Simulation summary

Pu(OH)₂Br (P2₁/m) by r²SCAN+U → H 1s orbital occupancy per atom 0.3, DOS-weighted average of E − E_VBM over occupied H 1s states -7.35 eV, Br 4p orbital occupancy per atom 5.4, DOS-weighted average of E − E_VBM over occupied Br 4p states -2.92 eV
BaSr₃Ca₂Mo₂O₁₂ (R3m) by hybrid DFT (HSE06) → theoretical Eg (with SOC) 3.42 eV
Na2SO4 (Cmcm) by DFT (r2SCAN) → B/G ratio 1.80, P-wave velocity VP 5.59 km/s, sound velocity vT (shear mode) 3.16 km/s, Debye sound velocity vD 3.51 km/s, Debye characteristic temperature 453 K, minimum lattice thermal conductivity κ_min 1.2 W/(m K)
Mg₃NiPd₁₂ (P4/mmm) by DFT (r2SCAN) → magnetic moment per atom 0.14 Bohr magnetons per atom